Simulation summary

Crystal, Space group, Case, expt., Functional, Remark, Result
Ni₂ZnSi, "Fm3̄m, #225", -, -, r²SCAN, -, total magnetic moment per atom 0.00 μ_B/atom
GaAl3N4, Pmn21, -, -, r2SCAN+rVV10, -, bulk modulus B 210 GPa
Lu₃AuTa₁₂O₃₆, "Pm, #6", -, -, r2SCANh, -, calculated band-gap energy (incl. SOC) 2.87 eV; density ρ 9.02 g/cm^3; signed distance to the hull of all other phases (positive above) 44 meV atom⁻¹
(103) LuCo₂P₂ surface, "I4/mmm, #139", -, -, r²SCAN, -, work function 3.93 eV
CsLaSi₂Te₂O₁₂, "P3̄, #147", -, -, r2SCAN+rVV10, -, shear modulus 43 GPa; E 111 GPa
Y₃BiO₆, "R3̄, #148", -, -, G0W0 with spin-orbit coupling, -, calculated band gap 3.98 eV
Sc2RuGa, Fm-3m, (331) surface, -, r²SCAN, -, work function 3.66 eV
(0001) Y₅Te₆ surface, "R3̄m, #166", -, -, r2SCAN+rVV10, -, work function 4.87 eV
Be₃₁GeTe₃₂, "P4̄3m, #215", -, -, r²SCAN, -, total magnetic moment per atom 0.00 μ_B/atom
BAs, P63mc, (11-24) surface, -, r2SCAN+rVV10, may be polar, surface energy per unit area 1.85 J/m²
orthorhombic lanthanum vanadite, -, -, ordered moment = 1.2 μB (for V), r²SCAN, -, maximum local magnetic moment 1.41 μB; Js 0.00 T; magnetic energy difference ΔE = E_other − EFM (lowest-energy other order) -38 meV per magnetic atom
Bi₂Zr₅O₁₃, "P1̄, #2", -, -, r²SCAN, -, shear modulus 82 GPa; E 215 GPa
Bi₃₁MoAs₁₆S₃₁Cl, "Pm, #6", -, -, r2SCAN+rVV10, the magnetic order is undecided, total magnetic moment per atom 0.05 μ_B/atom
RbCa₂Mo₂ReO₁₂, "C2/c, #15", -, -, r²SCAN, -, shear modulus 25 GPa; E 66 GPa
K₅In₄I₉, "I4/mmm, #139", -, -, HSE06 with spin-orbit coupling, -, calculated band gap 1.95 eV
(123̄2) Sr₃LuScO₆ surface, "R3̄c, #167", -, -, r²SCAN, -, surface energy per unit area 1.21 J/m²
InO(NO3), P21/c, -, -, rev-vdW-DF2, -, density ρ 4.10 g/cm^3; signed distance to the hull of all other phases (positive above) 22 meV atom⁻¹
titanite-type NaTiO(PO₄), -, -, -, HSE06, -, calculated direct band gap 4.96 eV
orthorhombic perovskite lanthanum gallate, -, V_O, -, the study of a defect in HSE06 (with r2SCAN's lattice and size correction), -, donor ionisation energy EC − ED calculated with HSE06 1.90 eV; energy distance from the anion vacancy's deepest charge transition level to the closer band edge with the HSE06 hybrid functional 1.92 eV
(112̄0) Mg₂CuZn₃ surface, "P6₃/mmc, #194", -, -, r²SCAN, -, work function 4.28 eV
NiAl₃V₄O₁₆, "P1̄, #2", -, -, r2SCANh, -, E_f -2.61 eV per atom
TaCoSi, F-43m, -, -, r²SCAN, -, volume 14.6 Å³ per atom
hcp thallium metal, -, -, "density = 11.85 g/cm³ (hex), cohesive energy = 1.86 eV per atom (298 K)", r²SCAN, -, density ρ 11.28 g/cm^3; cohesive energy per atom 2.08 eV per atom; density of states at the Fermi energy 0.405 per eV per atom
CsMg₅H₁₁, "P2₁, #4", -, -, r2SCAN+rVV10, -, bulk modulus B 28 GPa